DFT results

With PET-MAD-S 1.6 (machine-learned potential), we obtain for LaAu2Sn2 (P4/nmm, No. 129) a highest Γ-point phonon frequency of the simulation cell of 191.0 cm-1.
Calculations on Cu2Ni2InSb (Imm2, No. 44) (superlattice period 1 + 1) with MACE-MPA-0 (machine-learned potential) yield a highest Γ-point phonon frequency of the simulation cell of 271.0 cm-1.
Calculations on Ta2RhCu5 (Amm2) with PET-OMat-S (machine-learned potential) yield a highest Γ-point phonon frequency of the simulation cell of 220.1 cm-1.
With SevenNet-0 (machine-learned potential), we obtain for BaPtRuGe2 (I-4m2, No. 119) a highest Γ-point phonon frequency of the simulation cell of 208.2 cm-1.
Calculations on BaAg2SbAs (I4mm) (1 + 1 superlattice) with MACE-MPA-0 (machine-learned potential) yield a highest Γ-point phonon frequency of the simulation cell of 155.1 cm-1.
Calculations on KNaNbCl2Br4 (Cm) (1 + 1 superlattice) with SevenNet-0 (machine-learned potential) yield a highest Γ-point phonon frequency of the simulation cell of 296.5 cm-1.
With MACE-MPA-0 (machine-learned potential), we obtain for ordered YSi1.5Ge1.5 (Amm2, No. 38) (superlattice period 1 + 1) a highest Γ-point phonon frequency of the simulation cell of 346.4 cm-1.
Calculations on CoNiFe2 (Imm2, No. 44) with PET-OMat-S (machine-learned potential) yield a highest Γ-point phonon frequency of the simulation cell of 300.0 cm-1.